DFT-PBEsol gives a Ge atom occupying a Si lattice site in CaHfSiO5 (space group #15) (1/4 substitution) a calculated widest gap near the Fermi level of 4.497 eV and a calculated gap between filled and empty levels of 4.497 eV.
DFT-PBEsol gives a (110) surface slab of TiRuRhZn (roughly 9 Å in thickness, outermost Rh sites occupied by Ag) a density of states within about 0.2 eV of the Fermi level of 0.602 states/eV per atom.
mBEEF predicts that a Si atom occupying a Ga lattice site in Co2Ga2Sn (space group #164) (with 8.33% silicon) has a density of states within about 0.4 eV of the Fermi level of 0.655 states/eV per atom.
DFT-r2SCAN gives Au substituting for Fe in fcc Fe (space group Fm-3m) (1 in 27) a lattice constant a of 3.674 Å, a mean distance from the doped site to its 12 nearest neighbours of 2.632 Å and a change in volume per atom of 1.688 %.